Computed values

- ordered GeZnSe0.5Te1.5 (#156): HSE theoretical energy band gap 0.54 eV
- BeCd5Te6 (#156): GGA-PBEsol second-order elastic constant C33 84.75 GPa, second-order elastic constant C44 13.02 GPa, Hill-averaged Poisson ratio 0.345, longitudinal sound speed in the polycrystalline material 3.313 km s⁻¹, polycrystalline shear wave velocity 1.612 km s⁻¹, ΘD (elastic) 170.0 K
- V5Ru (#123): BEEF-vdW density of electronic states g(E) within roughly 0.2 eV on either side of the Fermi level 0.946 states/eV per atom
- NaLa2TlSe3S (#6): HSE a-axis lattice constant 7.570 angstrom, b-axis lattice constant 4.350 angstrom, lattice constant c 7.813 angstrom, density ρ 5.329 g/cc, avg. NN distance rNN 3.008 angstrom
- SrMgSn2Se4 (#65): GGA-PBEsol compression modulus 55 GPa
- RuOCl2 (Immm), at 6 GPa: vdW-DF2 density of electronic states g(E) within roughly 0.2 eV on either side of the Fermi level 0.275 states/eV per atom, Fermi velocity averaged over the Fermi surface 6.532 10⁵ m/s
- BaSbH (P1), +3% biaxial strain in the (010) plane: HSE theoretical minimum direct energy gap 1.010 eV
- tetrabromomethane (#121), at 1 GPa: HSE06+D3 theoretical energy band gap 3.99 eV
- CuCrTe2 (#8): MACE-MPA-0 (machine-learned potential) (remark: not the ground state) formation energy per atom -0.18 eV/atom
- La10Ag8LiZn (I4/mmm): SevenNet-0 (machine-learned potential) V/N 28.1 Å3/atom
- Ca2Ir4InGe3 (#115): PET-OMat-S (machine-learned potential) V/N 19.2 Å3/atom
- PtV2S6 (#12), +1% uniaxial strain along [010]: rVV10 theoretical energy band gap 0.00 eV